Calculated properties

| Crystal | Symmetry | System | Method | Remark | ²⁷Al Fermi contact coupling A_iso [MHz] | ²⁷Al dipolar hyperfine coupling b (A_∥ = a_iso + 2b) [MHz] |
|---|---|---|---|---|---|---|
| wurtzite AlN | P6₃mc | Os substituting for Al, charge 0, spin 1/2, about Cs symmetry, nucleus: Al with 4 N at 1.88 to 1.90 Å, 3.15 Å from the atom with the most spin, mean of 2 alike | PBEsol on HSE06 geometries | the isotropic part lacks core polarization | 22.3 | 1.18 |